Simulation summary

Within ωB97M-V with measured sublimation enthalpies, the reaction Ir(MeCp)(chd)(g) + 27/2 O2(g) → Ir(s) + 12 CO2(g) + 9/2 H2(g) + 3 H2O(g) (chd: 1,3-cyclohexadiene) (remark: this method missed its lab check) is found to have a ΔHr at 298 K of -57.29 eV.
the formation of solid TiSi2 from TiI4(g) and 6 SiH3Cl(g) with release of SiI4(g), 3 SiH2Cl2(g) and 6 H2(g) was studied in ωB97M-V with measured sublimation enthalpies and rev-vdW-DF2's formation energy of the solid (remark: this method missed its lab check), where its ΔHr at 298 K equals -1.66 eV.
Within ωB97M-V with measured sublimation enthalpies, the reaction WO2Cl2(g) + 3 CH3CH(CH3)OH(g) → W(s) + 3 CH3C(CH3)O(g) + 2 HCl(g) + 2 H2O(g) (remark: this method missed its lab check) is found to have a ΔHr at 298 K of 1.59 eV.